First-principles data

| crystal | symmetry | method | result | observed |
|---|---|---|---|---|
| Cs2K2TiO4 | I-42m, tetragonal | r²SCAN+rVV10 shifted to the HSE06 gap | refractive index at 589 nm (across c) 1.66; refractive index at 589 nm (along c) 1.70 | - |
| α-caesium pentaborate | - | r²SCAN shifted to the HSE06 gap | refractive index at 589 nm (along b) 1.54; refractive index at 589 nm (nearly perpendicular to the ab plane) 1.56; refractive index at 589 nm (at 5° from a) 1.60 | - |
| C6H12F6O8S4Sr | C2/c, monoclinic | r²SCAN+rVV10 shifted to the HSE06 gap | refractive index at 589 nm (nearly perpendicular to the ab plane) 1.56; refractive index at 589 nm (along b) 1.57; refractive index at 589 nm (at 5° from a) 1.60 | - |
| C4H16I4N2O2Sn | P21/c, monoclinic | r²SCAN+rVV10 shifted to the HSE06 gap | refractive index at 589 nm (nearly perpendicular to the bc plane) 2.22; refractive index at 589 nm (at 3° from c) 2.48; refractive index at 589 nm (along b) 2.50 | - |
| FrRb2Au3P2 | R-3m, rhombohedral | r²SCAN+rVV10 shifted to the HSE06 gap | refractive index at 589 nm (across c) 3.50; refractive index at 589 nm (along c) 2.93 | - |
| C10H12N2O7 | P1, triclinic | r²SCAN+rVV10 shifted to the HSE06 gap | refractive index at 589 nm (at 42° from a) 1.48; refractive index at 589 nm (at 18° from b) 1.81; refractive index at 589 nm (at 40° from c) 1.82 | - |
| ScSbO3 | C2/c, monoclinic | r²SCAN shifted to the HSE06 gap | refractive index at 589 nm (along b) 2.16; refractive index at 589 nm (at 46° from c) 2.25; refractive index at 589 nm (at 29° from a) 2.27 | - |
| Na3Ga(SO4)3 | R-3 | r²SCAN shifted to the HSE06 gap | refractive index at 589 nm (across c) 1.59; refractive index at 589 nm (along c) 1.57 | - |
| AgScSeS | R3m | r²SCAN shifted to the HSE06 gap | refractive index at 589 nm (across c) 3.01; refractive index at 589 nm (along c) 3.03 | - |
| NiSb(PO4)2 | P21/m | r²SCAN+U shifted to the HSE06 gap | refractive index at 589 nm (nearly perpendicular to the ac plane) 0.04; refractive index at 589 nm (at 9° from c) 1.57; refractive index at 589 nm (nearly perpendicular to the bc plane) 1.81 | - |
| KMgFe(PO4)2 | P21/c, monoclinic | r²SCAN+U shifted to the HSE06 gap | refractive index at 589 nm (nearly perpendicular to the bc plane) 1.66; refractive index at 589 nm (along b) 1.69; refractive index at 589 nm (at 6° from c) 1.71 | - |
| GdSiBO5 | P31 | r²SCAN shifted to the HSE06 gap | refractive index at 589 nm (across c) 1.71; refractive index at 589 nm (along c) 1.73 | - |
| WOF3 | C2/m, monoclinic | r²SCAN+U+rVV10 shifted to the HSE06 gap | refractive index at 589 nm (at 30° from c) 1.36; refractive index at 589 nm (at 30° from a) 1.85; refractive index at 589 nm (at 4° from b) 1.87 | - |
| Ag2MgO4 | I41/a, tetragonal | r²SCAN shifted to the HSE06 gap | refractive index at 589 nm (across c) 3.04; refractive index at 589 nm (along c) 3.42 | - |
| V5W(PO4)6 | P1, triclinic | r²SCAN+U shifted to the HSE06 gap | refractive index at 589 nm (at 52° from c) 1.81; refractive index at 589 nm (at 55° from b) 1.87; refractive index at 589 nm (at 33° from a) 1.97 | - |
| NaCdPO4 (sodium cadmium orthophosphate) | Pnma, orthorhombic | r²SCAN shifted to the HSE06 gap | refractive index at 589 nm (along a) 1.67; refractive index at 589 nm (along b) 1.67; refractive index at 589 nm (along c) 1.65 | - |
| GaTiTaO6 | P42nm, tetragonal | r²SCAN shifted to the HSE06 gap | refractive index at 589 nm (across c) 2.24; refractive index at 589 nm (along c) 2.37 | - |
| alpha-Ca2SiO3(OH)2 | - | r²SCAN shifted to the HSE06 gap | refractive index at 589 nm (along a) 1.65; refractive index at 589 nm (along b) 1.64; refractive index at 589 nm (along c) 1.63 | refractive index 1.633 (α-dicalcium silicate hydrate, orthorhombic, at 589 nm, greatest principal value) |
| K7Ta(SO4)6 | R-3, rhombohedral | r²SCAN shifted to the HSE06 gap | refractive index at 589 nm (across c) 1.57; refractive index at 589 nm (along c) 1.58 | - |
| C9H9BN6O3 | P63/m, hexagonal | r²SCAN+rVV10 shifted to the HSE06 gap | refractive index at 589 nm (across c) 1.97; refractive index at 589 nm (along c) 1.48 | - |
| Mg3(AsO4)2 (magnesium orthoarsenate) | I-4, tetragonal | r²SCAN shifted to the HSE06 gap | refractive index at 589 nm (across c) 1.74; refractive index at 589 nm (along c) 1.70 | - |
| C11H20N2O3 | P1, triclinic | r²SCAN+rVV10 shifted to the HSE06 gap | refractive index at 589 nm (at 31° from b) 1.56; refractive index at 589 nm (at 29° from c) 1.61; refractive index at 589 nm (at 52° from a) 1.63 | - |
| CeCoH6 | R-3m, rhombohedral | r²SCAN shifted to the HSE06 gap | refractive index at 589 nm (across c) 2.43; refractive index at 589 nm (along c) 2.51 | - |
| Bi2S3 (bismuth trisulfide) | R-3m, rhombohedral | r²SCAN+rVV10 shifted to the HSE06 gap | refractive index at 589 nm (across c) 4.51; refractive index at 589 nm (along c) 4.27 | - |
| Ca4Ti4O11 | P1, triclinic | r²SCAN+U shifted to the HSE06 gap | refractive index at 589 nm (at 10° from c) 2.10; refractive index at 589 nm (at 15° from a) 2.37; refractive index at 589 nm (at 12° from b) 2.87 | - |
| BaP2S6 | C2/c, monoclinic | r²SCAN+rVV10 shifted to the HSE06 gap | refractive index at 589 nm (nearly perpendicular to the bc plane) 2.38; refractive index at 589 nm (at 6° from c) 2.40; refractive index at 589 nm (along b) 2.41 | - |
| Ag6Se2ClF | R3, rhombohedral | r²SCAN shifted to the HSE06 gap | refractive index at 589 nm (across c) 2.98; refractive index at 589 nm (along c) 3.47 | - |
| WMo3Se4S4 | P3m1, trigonal | r²SCAN+rVV10 shifted to the HSE06 gap | refractive index at 589 nm (across c) 4.87; refractive index at 589 nm (along c) 3.35 | - |
| KLiHgS2 | I-4m2 | r²SCAN shifted to the HSE06 gap | refractive index at 589 nm (across c) 2.56; refractive index at 589 nm (along c) 2.60 | - |
| alpha-zinc pyrovanadate | C2/c, monoclinic | r²SCAN shifted to the HSE06 gap | refractive index at 589 nm (nearly perpendicular to the bc plane) 2.03; refractive index at 589 nm (along b) 2.15; refractive index at 589 nm (at 6° from c) 2.17 | - |
| Rb6MnS4 | P63mc, hexagonal | r²SCAN+rVV10 shifted to the HSE06 gap | refractive index at 589 nm (across c) 1.99; refractive index at 589 nm (along c) 1.97 | - |
| ordered Sn0.5Si0.5Se2 | P-42c, tetragonal | r²SCAN+rVV10 shifted to the HSE06 gap | refractive index at 589 nm (across c) 2.96; refractive index at 589 nm (along c) 2.78 | - |